r²SCAN+rVV10 gives triclinic C₄H₆Cl₄N₂Te (No. 2) a m*_DOS (electrons) of 2.5 m_e, a conduction-band effective DOS at 300 K of 9.9e+19 per cm³, a gap to the next-higher conduction band of 0.11 eV, a m_h of 9.4 m_e, a hole DOS mass m_dh of 7.4 m_e and a valence band effective density of states N_v at 300 K of 5e+20 per cm³.